Crystal	Space group	Case	Theory	Result
Li4Mg	C2/m, #12	(100) facet, slab thickness = 6.8 Å	WC	density of states within about 0.2 eV of the Fermi energy 0.565 states/eV per atom
Ta	-	slab cut parallel to the (111) plane, around 10 angstroms thick, outermost tantalum swapped out for iron	DFT (PBEsol)	density of states within about 0.2 eV of the Fermi energy 1.447 states/eV per atom; spin polarization around the Fermi energy 7.73 %; largest single-site spin moment (m_max) 1.626 μB